First-principles data

PET-OMat-S (machine-learned potential) run on Mg₃BN₃ (P6₃/m, #176), (0001) slab, 11.2 Å thick film finished: surface energy γ = 0.63 J/m²
SevenNet-l3i5 (machine-learned potential) run on RuCuZn₂ (R3̄m, #166) (remark: without LO-TO splitting) finished: highest Γ-point phonon frequency = 220 cm^-1
hybrid DFT (HSE06) run on BaTiO₃ (Amm2, #38), Lu(Ba) defect, 25% Lu doping finished: calculated widest band gap in the vicinity of the Fermi level = 3.545 eV, calculated electronic gap between occupied and empty levels = 0.000 eV [experiment: undoped BaTiO3 (P4mm): band gap = 3.4 eV (bulk)]
r²SCAN+D3(BJ) run on Sn2S3Se (P-1), sheet, 1 layer (remark: doubtful) finished: direction-averaged hole mass m_h (harmonic mean) = 0.482 mₑ
hybrid DFT (HSE06) run on Nb₄Co₄Ga₂SbAs (I4̄, #82) finished: calculated band gap = 1.16 eV
DFT (r2SCAN) run on Ti4CuSi4 (C2/m), (010) surface, 5.4 Å film finished: mean distance to the closest neighbouring atom = 2.416 Å, film thickness (nucleus to nucleus) = 3.796 Å, shortest interatomic distance d_min = 2.314 Å
DD-RSH-CAM run on Rb2AsH (Cmcm), K substituting for Rb, 1 in 16 finished: calculated widest band gap in the vicinity of the Fermi level = 2.561 eV, calculated electronic gap between occupied and empty levels = 2.561 eV
hybrid DFT (HSE06) run on Sc₃In₃Ga₂N₈ (Cm, #8), neutral Vac(N) defect (site 5 of 8), 48-site supercell finished: calculated widest band gap in the vicinity of the Fermi level = 1.527 eV, calculated electronic gap between occupied and empty levels = 0.000 eV
SevenNet-0 (machine-learned potential) run on MnCu₂Ga (Fm3̄m, #225) finished: elastic tensor component C11 = 90.35 GPa, elastic tensor component C12 = 97.51 GPa, elastic tensor component C44 = 30.03 GPa
DFT-PBEsol run on Au₄ZnCdSi₂Se₈ (Pm, #6) finished: calculated band gap = 0.69 eV
DFT (r2SCAN) run on Sn₂SiGe₂ (C2/m, #12), (010) slab, 7.6 Å thick film finished: surface energy γ = 0.52 J/m²
HSEsol run on Ti₂MoAl, (110)-cut slab, around 14 Å in thickness finished: work function = 4.69 eV
DFT-PBEsol run on LaIrGeN (P4/nmm, #129), (100) slab, 10.1 Å thick film finished: density of electronic states g(E) within roughly 0.2 eV on either side of the Fermi level = 0.370 states/eV per atom
DFT (r2SCAN) run on TaRuP (Pnma, #62), neutral Vac(Ta) defect, 24-site supercell finished: density of electronic states g(E) within roughly 0.4 eV on either side of the Fermi level = 0.462 states/eV per atom
PBEsol+U run on Ca₆CoNiMn₂O₁₂ (R32, #155) (remark: not the ground state; doubtful: it includes the strain energy of another functional's geometry) finished: ΔE_mix vs. R3̄c Ca₃CoMnO₆ and R3̄c Ca₃NiMnO₆ = 1.081 meV/atom
PET-OMat-S (machine-learned potential) run on InGaAl₂Sb₄ (P4̄2m, #111), neutral Vac(Sb) defect, vs. pure elements, 32 atoms/cell finished: energy of formation = 0.47 eV
DFT-PBEsol run on RbTlBr₃ (R3̄, #148), Hg(Tl) defect (site 1 of 2), 1/6 substitution (remark: doubtful) finished: substitutional energy = 0.73 eV
hybrid DFT (HSE06) run on Ag, (311)-cut slab, thickness ~10 Å, Pd replacing the outermost Ag atoms (remark: doubtful) finished: work function = 4.64 eV
DFT (LDA) run on V₄CrMn (P4/mmm, #123), (110) slab, 4.1 Å thick film (remark: doubtful: it includes the strain energy of another functional's geometry) finished: surface energy γ = 3.36 J/m²
r²SCAN+rVV10 run on Na₂ReI₆ (P3̄1m, #162) (remark: not the ground state) finished: average volume per atom = 37.4 Å³ per atom
DFT (LDA) run on wurtzite GaAs, Hg(Ga) defect, 1/18 substitution finished: calculated electronic gap between occupied and empty levels = 0.000 eV
DFT-PBEsol run on ScZrN₂ (R3̄m, #166) finished: elastic tensor component C13 = 133.1 GPa, elastic tensor component C33 = 446.8 GPa, elastic tensor component C44 = 182.9 GPa, ν_VRH = 0.207, speed of sound (longitudinal, polycrystalline) = 8.912 km/s, transverse acoustic velocity v_T in polycrystalline form = 5.419 km/s
LAK run on Ga₂Al₆N₇P (P3m1, #156) finished: density of electronic states g(E) within roughly 0.4 eV on either side of the Fermi level = 0.050 states/eV per atom
DFT (r2SCAN) run on In₄N₃P (P3m1, #156), Sn(In) defect (site 2 of 4), 1/16 substitution finished: cell parameter a = 3.694 Å, c = 12.08 Å, avg. dopant–NN distance (3 neighbors) = 2.159 Å, relative change in volume per atom = 0.280 %
N12 run on Cd₅HgS₃Se₃ (P3m1, #156) finished: calculated widest band gap in the vicinity of the Fermi level = 0.271 eV, calculated electronic gap between occupied and empty levels = 0.271 eV
DFT (r2SCAN) run on Pd₃Sb₂ (Ibam, #72), (010) slab, 16.3 Å thick film finished: surface energy γ = 0.58 J/m²
rVV10 run on Zr₂TiS₂Se₄ (P3m1, #156) (remark: doubtful: the average over energy may be far from the value at the Fermi level itself, and can even change the other way) finished: density of electronic states g(E) within roughly 0.4 eV on either side of the Fermi level = 0.275 states/eV per atom
DFT-PBEsol run on Ti8Al5Ga (Immm) finished: density of electronic states g(E) within roughly 0.4 eV on either side of the Fermi level = 0.660 states/eV per atom, polycrystalline shear modulus in the Voigt-Reuss-Hill approximation = 98.79 GPa, polycrystalline Young's modulus (Hill) = 234.2 GPa, highest Γ-point phonon frequency of the simulation cell = 487.3 cm^-1, ΔE_mix vs. P6/mmm Ti₄Al₃ and P6/mmm Ti₄Ga₃ = -4.802 meV/atom, ν_VRH = 0.185
Stillinger-Weber (force field) run on Hg₂Zn₃Te₅ (Cm, #8) (remark: without LO-TO splitting) finished: highest Γ-point phonon frequency = 270 cm^-1
DFT (r2SCAN) run on CaY₈ (I4/mmm, #139), (110) slab, 15.0 Å thick film finished: calculated band gap = 0.00 eV
GAM run on MgTaIrZn (F4̄3m, #216), (110) slab, 17.7 Å thick film finished: work function = 4.22 eV
hybrid DFT (HSE06) run on Zn₅S₂SeTe₂ (I4̄m2, #119) finished: calculated widest band gap in the vicinity of the Fermi level = 1.934 eV, calculated electronic gap between occupied and empty levels = 1.934 eV